r2SCAN gives a neutral vacancy on the magnesium sublattice (next to 7 Ag and 1 Au) in Mg3AuAg2 (P-3m1) (36-atom supercell) a mean outward shift of the defect site's first shell of neighbours of -0.257 Å and a largest shift of a host atom of 0.451 Å.
r2SCAN gives a neutral Hf-on-Nb antisite in Hf5NbN6 (R32) (48-atom cell) a mean outward shift of the defect site's first shell of neighbours of 0.008 Å and a largest shift of a host atom of 0.020 Å.
HSE06 predicts that a neutral S vacancy (next to 2 Sn and 1 Th) in Rb2ThSnS4 (P2/m) (32-atom cell) has a mean outward shift of the defect site's first shell of neighbours of -0.163 Å and a largest shift of a host atom of 0.397 Å.
r2SCAN predicts that a neutral Al-on-Ir antisite in IrAgCu2Al4 (P3m1) (32-atom cell) has a mean outward shift of the defect site's first shell of neighbours of 0.043 Å and a largest shift of a host atom of 0.238 Å.